Calculated properties

Compound  Symmetry  Method  Result
MnP-type NiSi  Pnma  PET-OMat-S (machine-learned potential)  lowest zone-centre optic mode frequency (negative when imaginary) 156.6 cm⁻¹
rhombohedral Li₂TiWO₆  R3, #146  PBEsol  Debye temperature (elastic) 437.3 K